DFT results

HSE06+SOC gives electron carriers in bodieite (Bi2(SO4)(TeO3)2) a highest power factor over relaxation time (300 K) of 7.4 ×10¹⁰ W/(m K² s), a highest power factor over relaxation time (600 K) of 10 ×10¹⁰ W/(m K² s) and a highest power factor over relaxation time (900 K) of 10 ×10¹⁰ W/(m K² s).
r2SCAN+SOC gives p-type carriers in SrCa6O(PO4)4 (R-3m, no. 166) (remark: The holes are so heavy that they may hop rather than move in bands, which the calculation assumes) a highest power factor over relaxation time (300 K) of 7.5 ×10¹⁰ W/(m K² s), a highest power factor over relaxation time (600 K) of 6.4 ×10¹⁰ W/(m K² s) and a highest power factor over relaxation time (900 K) of 5.1 ×10¹⁰ W/(m K² s).
HSE06+SOC predicts that electron carriers in Cd2SnGeP4 (I-4, no. 82) has a highest power factor over relaxation time (with a coefficient of at least 100 microvolt per K, 300 K) of 1.2 ×10¹⁰ W/(m K² s) and a highest power factor over relaxation time (with a coefficient of at least 100 microvolt per K, 600 K) of 3.4 ×10¹⁰ W/(m K² s).
r2SCAN+SOC predicts that electron carriers in Ba4Zr3TiO12 (I4mm, no. 107) has a highest power factor over relaxation time (300 K) of 16 ×10¹⁰ W/(m K² s), a highest power factor over relaxation time (600 K) of 44 ×10¹⁰ W/(m K² s) and a highest power factor over relaxation time (900 K) of 61 ×10¹⁰ W/(m K² s).
r2SCAN+SOC gives holes in Sr10(PO4)6S (P-3) (remark: The holes are so heavy that they may hop rather than move in bands, which the calculation assumes) a highest power factor over relaxation time (300 K) of 2.3 ×10¹⁰ W/(m K² s), a highest power factor over relaxation time (600 K) of 1.5 ×10¹⁰ W/(m K² s) and a highest power factor over relaxation time (900 K) of 1.1 ×10¹⁰ W/(m K² s).
r2SCAN+SOC predicts that electron carriers in double perovskite Ca2MgWO6 has a highest power factor over relaxation time (300 K) of 12 ×10¹⁰ W/(m K² s), a highest power factor over relaxation time (600 K) of 21 ×10¹⁰ W/(m K² s) and a highest power factor over relaxation time (900 K) of 22 ×10¹⁰ W/(m K² s).
HSE06+SOC predicts that electron carriers in GeSe2 (Ibam, no. 72) has a highest power factor over relaxation time (with a coefficient of at least 100 microvolt per K, 600 K) of 7.6 ×10¹⁰ W/(m K² s) and a highest power factor over relaxation time (with a coefficient of at least 100 microvolt per K, 900 K) of 15 ×10¹⁰ W/(m K² s).
HSE06+SOC predicts that electron carriers in Sc2O2S (P-3m1, no. 164) has a highest power factor over relaxation time (300 K) of 7.3 ×10¹⁰ W/(m K² s), a highest power factor over relaxation time (600 K) of 20 ×10¹⁰ W/(m K² s) and a highest power factor over relaxation time (900 K) of 34 ×10¹⁰ W/(m K² s).
r2SCAN+SOC predicts that electron carriers in CuGaSiSe4 (I-4, no. 82) has a highest power factor over relaxation time (with a coefficient of at least 100 microvolt per K, 300 K) of 3.3 ×10¹⁰ W/(m K² s) and a highest power factor over relaxation time (with a coefficient of at least 100 microvolt per K, 600 K) of 20 ×10¹⁰ W/(m K² s).
r2SCAN+SOC predicts that electron carriers in La5AgSe8 (I-4, no. 82) has a highest power factor over relaxation time (with a coefficient of at least 100 microvolt per K, 300 K) of 3.4 ×10¹⁰ W/(m K² s) and a highest power factor over relaxation time (with a coefficient of at least 100 microvolt per K, 600 K) of 10 ×10¹⁰ W/(m K² s).
r2SCAN+SOC predicts that electron carriers in PdGeO4 (C2/m, no. 12) has a highest power factor over relaxation time (300 K) of 15 ×10¹⁰ W/(m K² s), a highest power factor over relaxation time (600 K) of 51 ×10¹⁰ W/(m K² s) and a highest power factor over relaxation time (900 K) of 77 ×10¹⁰ W/(m K² s).
r2SCAN+SOC gives electron carriers in V2MoO8 (C2/m, no. 12) (remark: The undoped crystal's own electrons and holes change the coefficient by 10 μV/K or more up to 10¹⁹ per cm³ at 300 K, up to 10¹⁹ at 600 K and up to 10²⁰ at 900 K, and the second set's often at heavier doping and lower temperature too. Those values hang on the gap, and on giving electrons and holes the same relaxation time. r2SCAN usually makes a gap too narrow. HSE06 gives these bands a gap of 0.82 eV) a highest power factor over relaxation time (300 K) of 5.5 ×10¹⁰ W/(m K² s), a highest power factor over relaxation time (600 K) of 7.9 ×10¹⁰ W/(m K² s) and a highest power factor over relaxation time (900 K) of 9.1 ×10¹⁰ W/(m K² s).